Simulation summary

According to r2SCAN, the (210) face of cubic NZr (Fm-3m, no. 225) (bulk cleaved between layers separated by 1.03 Å, 15.4 Å slab with Zr and N in each outermost layer, after relaxation in the 1×1 cell, N lying 1.00 Å inward of the outermost atom) (remark: r2SCAN probably overstates the clean faces' magnetism) has an outward displacement from the bulk site of -0.01 Å, a lateral displacement from the bulk site of 0.09 Å, a Bader charge of -1.84 e and a shortest N-Zr distance of 2.072 Å. According to PBEsol, the open ledge with line direction [11-2] on the (111)-oriented surface of cubic Ni (Fm-3m, no. 225) (unreconstructed monolayer-high step modeled by a (243) vicinal slab with 7.3 Å terraces, at the Ni site having 10 neighbors within a radius of 2.94 Å) has an outward displacement from the bulk site (normal to the vicinal surface) of 0.04 Å, a mean change in its bond lengths from the bulk of -0.2 %, a centre of its occupied d states (relative to the Fermi level) of -1.91 eV and an atomic magnetic moment of 0.66 μB. According to PBEsol, a kink in a ledge lying along [1-11] on the (110) surface plane of cubic AlNi (Pm-3m, no. 221) (kink on the unreconstructed (10 7 -2) vicinal surface (kink–kink distance 11.6 Å, terraces 8.5 Å wide), 0.5 Al atoms in excess of bulk and terrace stoichiometry, mean over Ni with coordination number 8 within 2.98 Å) has an outward displacement from the bulk site (normal to the vicinal surface) of -0.22 Å, a mean change in its bond lengths from the bulk of -3.7 % and a centre of its occupied d states (relative to the Fermi level) of -1.83 eV. According to r2SCAN, the (111) face of cubic Ni₃Si (Pm-3m, no. 221) (L1₂, 16.0 Å slab, relaxed 1×1 cell, cleaved between planes 2.00 Å apart, mixed Ni–Si termination on both faces, Ni atom 2.00 Å below the top atom) (remark: r2SCAN probably overstates the clean faces' magnetism) has an outward displacement from the bulk site of -0.01 Å, a lateral displacement from the bulk site of 0.00 Å, a Bader charge of -0.15 e, a shortest Ni-Ni distance of 2.44 Å and an atomic magnetic moment of 0.17 μB.